DFT results

formula, case, theory, remark, "log10 of the net rate per site in s⁻¹ at 150 °C, ignoring competing reactions", "log10 of the net rate per site in s⁻¹ at 250 °C, ignoring competing reactions", "log10 of the net rate per site in s⁻¹ at 350 °C, ignoring competing reactions"
hydroxylated m-ZrO2(-111) with 4.5 × 10¹⁴ bridging OH/cm², "reaction O-H* + Zr(NMe2)4 → O-Zr(NMe2)3* + HNMe2 (Zr(NMe2)4 = tetrakis(dimethylamido)zirconium) at a full inhibitor layer of (dimethylamino)trimethylsilane (bound by SiMe3(NMe2) + H* → SiC3H9* + C2H7N; 3.0 per nm²), supercell area 1.33 nm², p_gas = 10 Pa", transition-state theory on HSE06-D3(BJ)//r2SCAN+rVV10, not checked against measurements; a higher saddle may lie on the way; no saddle was found; the products lie above the transition state; with estimated vibrations, -42.4, -35.7, -31.1
clean (111) surface of copper, "reaction [C2H3O2]* + Hf(MeCp)2Me(OMe) → Me* + [C2H3O2]Hf(MeCp)2(OMe)* (Hf(MeCp)2Me(OMe) = methoxo(methyl)bis(methylcyclopentadienyl)hafnium) at a full inhibitor layer of acetic acid (bound by AcOH → C2H3O2* + ½ H2; 6.7 per nm²), less one molecule per cell,, supercell area 1.48 nm², p_gas = 10 Pa", transition-state theory on rev-vdW-DF2//r2SCAN+rVV10, not checked against measurements; an unconfirmed saddle; with estimated vibrations, -13.7, -11.8, -10.4